Computed values

P substituting for O in BaLu2O4 [I41/amd] (1 in 16) was studied in r2SCAN+D3(BJ) (remark: doubtful: it includes the strain energy of another functional's geometry), where its ΔE_sub equals 6.1 eV.

Within DFT-PBEsol, ordered Ga0.8Al0.2P0.8Sb0.2 [#8] (remark: without LO-TO splitting) is found to have a highest-frequency Γ mode without LO–TO splitting of 435 cm⁻¹.

The (11-20) surface of Mg3Y4Bi [R-3m] (10.6 Å film) was studied in WC, where its DOS near EF (about ±0.2 eV) equals 1.070 states/eV per atom.

Within MS-PBEl, Ag substituting for Tl in Li2Tl [Cmcm] (1 in 12) is found to have a DOS near EF (about ±0.4 eV) of 0.291 states/eV per atom.

La2CuNiRu2Ge4 [#21] was studied in AM05 (remark: doubtful: it includes the strain energy of another functional's geometry), where its ΔHf equals -0.6 eV per atom.

ordered V2Mo0.75W0.25Ni [#139] was studied in DFT (r2SCAN), where its DOS near EF (about ±0.4 eV) equals 1.163 states/eV per atom.

Mn3Fe4 [I4/mmm] was studied in DFT-PBEsol, where its lowest zone-centre optic mode frequency (negative when imaginary) equals 140.5 cm⁻¹.

A neutral O interstitial in Ti3PtSe6 [R-3] (30-atom cell) was studied in HSE12s (remark: doubtful: the average over energy may be far from the value at the Fermi level itself, and can even change the other way), where its DOS near EF (about ±0.4 eV) equals 0.321 states/eV per atom.

Within hybrid DFT (HSE06), a neutral Ga vacancy in ZrAuGa2 [P4/mmm] (32-atom cell) is found to have a DOS near EF (about ±0.4 eV) of 0.369 states/eV per atom.

Within DFT (r2SCAN), the (100) surface plane of Co2PtNi3Al6 [#10] (12.2 Å thick film) is found to have an E_surf of 2.0 J m⁻².

Within DFT-PBEsol, an As-for-Se substitution (As(Se)) in Cu2PdGeSe4 [#121] (sublattice concentration 1/16) is found to have a DOS near EF (about ±0.4 eV) of 0.520 states/eV per atom.

Within DFT (r2SCAN), a neutral vacancy on the Cd sublattice (V(Cd)) (site 2 of 2) in PbCd2Hg2Se5 [#1] (30-atom supercell, referenced to the pure elements) (remark: doubtful: it includes the strain energy of another functional's geometry) is found to have a defect formation energy of 2.4 eV.